Calculated properties

compound & space group & case & theory & result \\
\hline
Ti$_5$SnSb$_2$ & I4/mcm & Sb-121 Moessbauer spectrometry & DFT (r2SCAN) & Sb Mössbauer isomer shift with respect to InSb 2.28 mm/s; Sb quadrupole coupling constant -6.23 mm/s; EFG V$_{zz}$ (Sb) 14.2 ×10²¹ V/m²; asymmetry parameter η of the Sb EFG tensor 0.51 \\
Br3KSe & P2_1/m & - & r²SCAN+rVV10 & valence-band separation E$_{v1}$ − E$_{v2}$ 0.00 eV \\
calcium hafnate (CaHfO$_3$) & P4mm & - & DFT (r2SCAN) & valence-band separation E$_{v1}$ − E$_{v2}$ 0.00 eV \\
C$_{20}$H$_{32}$CoN$_6$O$_{12}$ & P-1 & - & r²SCAN+rVV10 & shortest H–O bond length 0.98 Å; shortest H–C bond length 1.08 Å; shortest N–O bond length 1.25 Å; shortest C–O bond length 1.27 Å; shortest N–C bond length 1.32 Å; shortest Co–O bond length 2.03 Å \\